Computed values

formula	space group	case	functional	remark	surface energy γ [J m-2]
Hf2AsP	R-3m	(10-10) surface, 5.3 Å film	MACE-MPA-0 (machine-learned potential)	-	1.69
orthorhombic Ag1 Mg4 Y1	Pmma	(001) facet, 7.6 Å thick layer	GGA-PBEsol	-	1.03
monoclinic Cd2 Pb1 Se1 Te2	Cm	(010) facet, 9.0 Å thick layer	GGA-PBEsol	-	0.23
hexagonal As1 Fr1 Sn1	P6<sub>3</sub>mc	(10-10) facet, 7.3 Å thick layer	GGA-PBEsol	-	0.42
Bi3SeS3	P21/m	(010) surface, 9.6 Å film	HSE	doubtful: it includes the strain energy of another functional's geometry	0.15
trigonal Ni1 Ru1	P3m1	(11-20) facet, 7.9 Å thick layer	r²SCAN	-	2.91
tetragonal Rh1 Ru1 Zr4	P4/mmm	(101) facet, 15.6 Å thick layer	HSE	doubtful: it includes the strain energy of another functional's geometry	2.08
rhombohedral Se2 Y3	R-3c	(10-11) facet, 14.2 Å thick layer	GGA-PBEsol	-	0.93
rhombohedral Hg1 S1 Te4 Zn4	R3m	(11-20) facet, 8.5 Å thick layer	GGA-PBEsol	-	0.20
tetragonal Co1 Ni2 W1	I4/mmm	(100) facet, 5.2 Å thick layer	GGA-PBEsol	-	3.35
Zr5Fe4Rh	P4/mmm	(110) surface, 8.9 Å film	HSE	doubtful: it includes the strain energy of another functional's geometry	1.60
Ba2SrSeO6	Fm-3m	(110) surface, 11.8 Å film	r²SCAN+SOC	doubtful: it includes the strain energy of another functional's geometry	1.20
trigonal Al1 Ni4 Zn1 Zr2	P-3m1	(10-10) facet, 14.1 Å thick layer	GGA-PBEsol	-	2.52
tetragonal Ag3 Zr2	I4/mmm	(110) facet, 9.5 Å thick layer	HSE03	doubtful: it includes the strain energy of another functional's geometry	1.45
rhombohedral Au6 Ge1 Sr1	R-3m	(11-20) facet, 10.3 Å thick layer	PET-OMat-S (machine-learned potential)	-	0.64
cubic lead polonide	Fm-3m	(001) facet, 6.6 Å thick layer	GGA-PBEsol	-	0.17